First-principles data

* a-In-Zn-O (cation ratio In:Zn = 1:3), O atom (bonded to 3 In and 1 Zn; 3.10 Å from the defect) at interstitial H (charge +1; as a hydroxyl; nearest metals Zn at 2.3 Å, Zn at 2.5 Å, In at 2.6 Å, In at 2.9 Å and Zn at 2.9 Å): r²SCAN (remark: such values missed their lab check; a learned potential made the glass; includes a lasting rearrangement of the glass) ¹⁷O C_Q 2.35 MHz, asymmetry parameter of the nuclear quadrupole interaction 0.78
* a-In-Ga-O (cation ratio In:Ga = 3:1), O atom (bonded to 3 In at 2.07 to 2.12 Å), pristine, quenched model 6: HSE06 on r²SCAN geometries (remark: such values missed their lab check; a learned potential made the glass) ¹⁷O C_Q 4.54 MHz